[SevenNet-0 (machine-learned potential)] TaNbO5 (I4mm): cell volume per atom = 19 Å^3/atom
[GFN1-xTB (tight binding)] ZrTi3V2N6 (Pmm2): cell volume per atom = 9 Å^3/atom